Computed values

PbSnTeSe (Pmm2) (-0.5% uniaxial strain along [100]) was studied in MS-B86bl, where its calculated band gap equals 0.00 eV.

Within r²SCAN, Sr4CaHg (P4/mmm) is found to have a calculated band gap of 0.00 eV.

C2H6Cl5TaTe (Cmc21) (at 4 GPa) was studied in HSE06+D3(BJ), where its calculated band gap equals 2.47 eV.

YbCl2 (ytterbium dichloride) (P-3m1) was studied in rVV10 (remark: doubtful: two programs disagree under rVV10), where its calculated band gap equals 0.55 eV.

Pt2Zn (Fd-3m) was studied in SCAN+rVV10, where its calculated band gap equals 0.00 eV.

Ta4Co5 (I4/mmm) was studied in LDA, where its calculated band gap equals 0.00 eV.

Within r²SCAN, SrMoO4 (I4/mcm) is found to have a calculated band gap of 3.19 eV.

ordered Cr2FeAl0.5Ga0.5 (Pmmn) (-2% biaxial strain in the (010) plane) was studied in MS-PBEl, where its calculated band gap equals 0.00 eV.

Rb2SrSn2Se4 (C2/m) was studied in HSE06, where its calculated band gap equals 1.17 eV.

Pb5SnS3Te3 (P3m1) (+2.4% uniaxial strain along [0001], other dimensions held) was studied in HSE06, where its calculated band gap equals 0.79 eV.

HfSe2 (Pa-3) was studied in rev-vdW-DF2 (remark: doubtful: the gap is so narrow that the bands may be crossed or inverted), where its calculated band gap equals 0.03 eV. Experimentally, HfSe2 (CdI2 type, P-3m1) has a band gap of 1.13 eV (indirect, optical absorption).

ordered Mg0.5Cd0.5Ni2Ga (Cmmm) (on the lattice of MgCdPt4Ga2) was studied in LDA (VWN), where its calculated band gap equals 0.00 eV.

Within HLE17, SnTe2 (tin ditelluride) (Pa-3) (-1.5% biaxial strain in the (111) plane) is found to have a calculated band gap of 0.16 eV.

Within HSE06, Sr2MoO5 (C2) is found to have a calculated band gap of 4.49 eV.

Within r2SCAN+rVV10, LiLa2O3H (Immm) is found to have a calculated band gap of 2.34 eV.

Cs2AuBi (Cmcm) was studied in HSE06, where its calculated band gap equals 1.30 eV.

Within mBEEF, ScAgSe2 (P-3m1) (+0.75% biaxial strain in the (10-10) plane) is found to have a calculated band gap of 1.07 eV.

Within HLE17, alpha-quartz SiO2 (P3221) (+1.2% shear strain between [11-20] and [0001]) is found to have a calculated band gap of 7.13 eV. Measurements on unstrained SiO2 (quartz, P3121) find a band gap of 9.0 eV (approximate).

Within HSE06, ScAl2GaN4 (Cmmm) is found to have a calculated band gap of 3.48 eV.

Within HSE06, InAlAsSb (Pmc21) is found to have a calculated band gap of 0.90 eV.

Within HSE06, Pb3SnSe4 (R-3m) is found to have a calculated band gap of 0.49 eV.

Within MS1, NbAuIn (P63/mmc) (on the lattice of NbAuAl) is found to have a calculated band gap of 0.00 eV.

LiNbPtZn (F-43m) was studied in LDA (VWN), where its calculated band gap equals 0.33 eV.

Y4LuP5 (I4/m) (+3% biaxial strain in the (001) plane) was studied in OFR2, where its calculated band gap equals 0.00 eV.

ordered K0.5Li0.5NbS3 (R3) was studied in r2SCAN-L, where its calculated band gap equals 1.42 eV.

Within PBEsol, CuCrTe2 (R-3m) (at 6 GPa) is found to have a calculated band gap of 0.00 eV.

LiZnIn2 (R-3m) was studied in HSE06, where its calculated band gap equals 0.00 eV.

CdTa2O6 (cadmium metatantalate) (P42/mnm) (on the lattice of ZnTa2O6) was studied in BEEF-vdW, where its calculated band gap equals 3.03 eV.

HfTe2 (P63mc) (+1.6% biaxial strain in the (0001) plane) was studied in r2SCAN+D3(BJ) (remark: doubtful: the gap is so narrow that the bands may be crossed or inverted), where its calculated band gap equals 0.08 eV.

Within LDA, Hf2Ir3Ni3 (Pmmm) (+1.5% biaxial strain in the (010) plane, other dimensions held) is found to have a calculated band gap of 0.00 eV.

Within GLLB-SC, BeCuGaSe3 (Cc) (+0.5% biaxial strain in the (001) plane) is found to have a calculated band gap of 2.05 eV.

SrNiRuGe2 (I-4m2) was studied in r²SCAN, where its calculated band gap equals 0.00 eV.